Simulation summary

r2SCAN gives ruthenium metal (at T = 300 K) a cubic-to-harmonic force ratio in percent at classical thermal displacements of 12, a percent 4-phonon contribution to τ⁻¹ of heat-carrying phonons of 12 and an off-diagonal contribution to lattice thermal conductivity in percent of 0.00.
HSE06+SOC predicts that electrons in K2Mg(CO3)2 in R-3m has a thermopower S with 1e+18 carriers/cm³ at room temperature of -499 μV K⁻¹, a thermopower S with 1e+19 carriers/cm³ at room temperature of -303 μV K⁻¹, a thermopower S with 1e+20 carriers/cm³ at room temperature of -127 μV K⁻¹ and a thermopower S with 1e+21 carriers/cm³ at room temperature of -33 μV K⁻¹.